Relaxed structures from a DFT study of Pt(MeCp)Me3 adsorbed on bare β-Si3N4(0001)

They can include metastable forms and reference structures, such as a clean host or a free molecule. Learned potentials proposed many of the starting structures, and made any amorphous part.

A slab (C9H34N60PtSi45), relaxed in r2SCAN+rVV10 with the first 60 atoms held:
149
Lattice="13.1581 0 0 -6.5791 11.3953 0 0 0 28" pbc="T T F"
H 10.907 0.976 5
H 6.859 1.361 5
H 1.971 1.461 5
H 4.328 4.775 5
H 0.28 5.159 5
H 8.55 5.26 5
H -2.251 8.573 5
H 6.859 8.957 5
H 1.971 9.058 5
H 4.546 1.866 5.36
H -0.657 2.727 5.36
H 9.268 3.005 5.359
H -2.033 5.664 5.36
H 5.922 6.525 5.36
H 2.689 6.803 5.359
H 4.546 9.463 5.36
H -0.657 10.323 5.36
H -3.89 10.602 5.359
N 8.772 0 6.197
Si 10.487 0.212 6.197
Si 7.731 1.379 6.197
Si 1.52 2.207 6.197
N -0.203 2.392 6.197
N 4.609 2.426 6.197
N 8.752 2.779 6.197
N 2.193 3.798 6.197
Si 3.908 4.011 6.197
Si 1.152 5.177 6.197
Si 8.099 6.006 6.197
N -1.97 6.225 6.197
N 6.376 6.191 6.197
N 2.173 6.577 6.197
N -4.386 7.597 6.197
Si -2.672 7.809 6.197
Si 7.731 8.975 6.197
Si 1.52 9.804 6.197
N -0.203 9.989 6.197
N 4.609 10.023 6.197
N -4.406 10.375 6.197
N 4.386 0 7.649
N 10.985 1.02 7.649
N 1.97 1.372 7.649
N 6.782 1.406 7.649
Si 5.059 1.591 7.649
Si -1.152 2.42 7.649
Si 9.251 3.586 7.649
N -2.193 3.799 7.649
N 4.406 4.818 7.649
N 0.203 5.205 7.649
N 8.549 5.171 7.649
Si -1.52 5.389 7.649
Si 5.427 6.218 7.649
Si 2.672 7.384 7.649
N 4.386 7.597 7.649
N -2.173 8.617 7.649
N 1.97 8.969 7.649
N 6.782 9.003 7.649
Si 5.059 9.188 7.649
Si -1.152 10.017 7.649
Si -3.908 11.183 7.649
Si 10.482 0.191 9.061
Si 7.731 1.401 9.124
Si 1.484 2.21 9.067
N -0.229 2.375 9.108
N 4.633 2.406 9.113
N 8.731 2.817 9.107
N 2.193 3.796 9.126
Si 3.922 3.979 9.066
Si 1.167 5.201 9.067
Si 8.072 6.004 9.07
N -1.921 6.224 9.115
N 6.347 6.154 9.115
N 2.167 6.605 9.105
N -4.38 7.601 9.117
Si -2.653 7.785 9.071
Si 7.746 8.995 9.063
Si 1.501 9.797 9.108
N -0.236 9.953 9.127
N 4.642 10.015 9.104
N -4.421 10.415 9.113
N 2.184 11.388 9.111
N 10.915 1.049 10.502
N 1.998 1.432 10.543
N 4.322 4.825 10.536
N 0.224 5.126 10.533
N 8.62 5.244 10.53
N 6.802 8.9 10.52
N 6.793 1.326 10.591
Si 5.085 1.581 10.63
Si -1.187 2.416 10.619
Si 9.236 3.579 10.641
N 10.959 3.806 10.583
Si -1.509 5.372 10.632
Si 5.406 6.203 10.635
Si 2.678 7.395 10.618
N 4.391 7.597 10.6
N -2.257 8.632 10.561
N 2 8.996 10.564
Si 5.07 9.189 10.623
Si -1.173 10.017 10.611
Si -3.937 11.206 10.631
N -2.212 11.386 10.653
Si 10.429 0.012 11.743
Si 1.301 2.344 11.787
Si 3.824 3.785 11.771
Si 1.355 5.239 11.778
Si 7.902 6.111 11.784
Si -2.733 7.549 11.777
Si 7.92 9.035 11.767
Si 7.796 1.49 12.039
N -0.277 2.382 12.044
N 4.557 2.387 12.023
N 8.694 2.861 12.017
N 6.322 6.15 12.05
N 2.23 6.551 12.013
Si 1.557 9.798 12.03
N -0.169 9.887 12.014
N 4.684 10.051 12.006
N -4.471 10.42 12.025
N -1.912 6.203 12.051
N 8.799 0.03 12.16
N 8.748 7.577 12.245
N 2.158 3.78 12.268
H -2.881 9.829 13.194
H 3.18 9.012 13.549
H 6.357 2.449 13.615
H 4.759 0.645 13.654
C 6.83 1.459 13.727
C 2.084 9.03 13.656
H 1.757 8.015 13.864
Pt -0.415 9.801 14.031
C 5.735 0.535 14.113
C -2.401 9.431 14.093
H 9.674 2.032 14.226
H -2.504 8.348 14.227
H 1.936 9.704 14.517
C 7.753 1.409 14.919
H 8.75 3.28 14.961
H -2.859 9.915 14.959
C 8.984 2.216 15.055
C 5.985 0.028 15.447
H -0.256 7.744 15.494
C -0.357 8.78 15.84
C 7.262 0.562 15.864
H 9.477 2.03 16.008
H -1.381 11.167 16.146
H -1.255 8.867 16.448
H 0.518 9.056 16.427
H 7.73 0.356 16.817
